{"formula": "amorphous form of Ga2O3", "case": "O atom (bonded to 3 Ga; 3.10 Å from the defect) at an O vacancy with one H 3.0 Å away (charge -1; as H on metal; the missing O was bonded to 3 Ga; the metals nearest to the vacant site are Ga at 1.0 Å, Ga at 1.8 Å, Ga at 2.5 Å, Ga at 3.0 Å and Ga at 3.2 Å)", "xc": "LAK on r2SCAN geometries", "remark": "such values missed their lab check; a learned potential made the glass; metals trap two of the electrons; includes a lasting rearrangement of the glass", "¹⁷O quadrupolar coupling constant C_Q [MHz]": 3.25}
{"formula": "bulk ZnO (P63mc) in which bismuth occupies 6.25% of the zinc positions (impurity density 2.6×10²¹ cm⁻³)", "case": "periodic array of neutral dopants, at the undoped r2SCAN lattice, no spin-orbit coupling", "xc": "r2SCAN", "remark": "not checked against measurements", "theoretical bandgap of the undoped material [eV]": 1.232}